We ran r²SCAN+rVV10 on K2LiTiAs2 (Ibam) and found that its RMS atomic displacement (Ti, a axis, 298 K) is 0.090 angstrom, its root-mean-square displacement of titanium atoms along b at 298 K is 0.102 angstrom, its Ti c-axis RMS displacement at 298 K is 0.089 angstrom, its RMS atomic displacement (As, a axis, 298 K) is 0.102 angstrom, its root-mean-square displacement of arsenic atoms along b at 298 K is 0.114 angstrom and its As c-axis RMS displacement at 298 K is 0.099 angstrom.
We ran r2SCAN meta-GGA on monoclinic BeNa$_{2}$GeO$_{4}$ (P2$_{1}$/c, #14) and found that its RMS atomic displacement (Ge, a axis, 298 K) is 0.063 angstrom, its root-mean-square displacement of germanium atoms along b at 298 K is 0.068 angstrom, its Ge c-axis RMS displacement at 298 K is 0.069 angstrom, its RMS atomic displacement (O, a axis, 298 K) is 0.079 angstrom, its root-mean-square displacement of oxygen atoms along b at 298 K is 0.091 angstrom and its O c-axis RMS displacement at 298 K is 0.094 angstrom.